First-principles data

[PET-MAD-S 1.6 (machine-learned potential)] Na2MgHgF6 (space group R3), R3 configuration, 46% heteroatomic pairs: volume = 13.5 Å³/atom
[rev-vdW-DF2] CuGaP2Se6 (space group P-31c): volume = 22.4 Å³/atom